AMSET (r2SCAN's bands fitted to HSE06's, without spin-orbit coupling) run on As3 Ga3 Si1 [#146], temperature: 300, bands: hse06, carriers: electrons, doping: 18 finished: S (AMSET, n-type, 10¹⁸ cm⁻³, 300 K) = -430 uV/K, maximum n-type power factor at room temperature (AMSET) = 106.9 μW/(cm K²), (S²σ)_max along the best-performing axis (n-type, T = 300 K, AMSET) = 115.9 μW/(cm K²), n-type power factor anisotropy at room temperature (AMSET, best-axis peak over worst-axis value at the same doping) = 1.3, peak n-type ZT at room temperature with an assumed lattice thermal conductivity = 1.44